DFT results

r2SCAN+SOC gives the (010) surface of TiWB2 (Pmc21) (4.5 Å film) a surface energy γ of 3.98 J m-2. HSE06 predicts that TiIr2(1 0 0) (#65) (7.7 Å thick layer) (remark: doubtful: it includes the strain energy of another functional's geometry) has a surface energy γ of 3.32 J m-2. optB88-vdW predicts that InGa3(1 0 0) (#139) (8.1 Å thick layer) (remark: doubtful: it includes the strain energy of another functional's geometry) has a surface energy γ of 0.47 J m-2. BEEF-vdW predicts that BaScAs(1 0 1) (#129) (4.0 Å thick layer) (remark: doubtful: it includes the strain energy of another functional's geometry) has a surface energy γ of 0.64 J m-2. r2SCAN+SOC gives Ca3Ag2Zn(1 1 0) (#123) (7.7 Å thick layer) a surface energy γ of 0.69 J m-2. MACE-MPA-0 (machine-learned potential) gives the (010) surface of Ti2Ni2GeSi (Pmc21) (21.1 Å film) a surface energy γ of 2.14 J m-2. BEEF-vdW predicts that Hf2N2O(0 1 0) (#11) (3.4 Å thick layer) (remark: doubtful: it includes the strain energy of another functional's geometry) has a surface energy γ of 1.31 J m-2. SevenNet-l3i5 (machine-learned potential) predicts that the (001) surface of Cd2CuP2O8 (P-1) (6.5 Å film) has a surface energy γ of 0.30 J m-2. HSE12s gives the (001) surface of NbMoSi (Pnma) (12.0 Å film) (remark: doubtful: it includes the strain energy of another functional's geometry) a surface energy γ of 2.72 J m-2. r2SCAN+SOC gives SrScPt2Ga2(11-20) (#164) (8.8 Å thick layer) (remark: doubtful: it includes the strain energy of another functional's geometry) a surface energy γ of 1.30 J m-2. LDA predicts that Pd4Cu5(1 1 0) (#139) (11.3 Å thick layer) (remark: doubtful: it includes the strain energy of another functional's geometry) has a surface energy γ of 1.99 J m-2. HSE06 gives the (10-10) surface of Zr3PtCu2Al3 (P-62m) (17.0 Å film) (remark: doubtful: it includes the strain energy of another functional's geometry) a surface energy γ of 2.18 J m-2. r2SCAN predicts that the (100) surface of TiVN (P21/c) (10.0 Å film) has a surface energy γ of 3.02 J m-2. SG4 gives the (101) surface of MgZr2As2 (P4/mbm) (12.8 Å film) (remark: doubtful: it includes the strain energy of another functional's geometry) a surface energy γ of 1.72 J m-2. r2SCAN gives Li4UO5(1 1 0) (#87) (9.5 Å thick layer) a surface energy γ of 0.59 J m-2. r2SCAN gives BeZnS2(11-20) (#8) (5.4 Å thick layer) a surface energy γ of 0.57 J m-2. SevenNet-0 (machine-learned potential) gives the (11-20) surface of IrRh2Pt (R-3m) (8.1 Å film) a surface energy γ of 2.08 J m-2. PBEsol gives Ba3Pd2Cu2(0 1 0) (#12) (10.9 Å thick layer) a surface energy γ of 0.73 J m-2. HSE06 gives Cs2TlMnCl6(1 1 0) (#225) (11.2 Å thick layer) (remark: doubtful: it includes the strain energy of another functional's geometry) a surface energy γ of 0.13 J m-2. PBEsol gives Ba2Sr2Ca3(0 0 1) (#2) (17.4 Å thick layer) a surface energy γ of 0.50 J m-2. SG4 predicts that Ti6Ga2O(1 1 1) (#225) (18.5 Å thick layer) (remark: doubtful: it includes the strain energy of another functional's geometry) has a surface energy γ of 2.46 J m-2. PBEsol gives Na4TlI5(0 1 0) (#71) (13.2 Å thick layer) a surface energy γ of 0.09 J m-2. PBEsol predicts that CsBr3(0 1 0) (#62) (6.5 Å thick layer) has a surface energy γ of 0.07 J m-2. HSE06 predicts that W2NiP3(1 0 0) (#12) (12.1 Å thick layer) (remark: doubtful: it includes the strain energy of another functional's geometry) has a surface energy γ of 2.14 J m-2.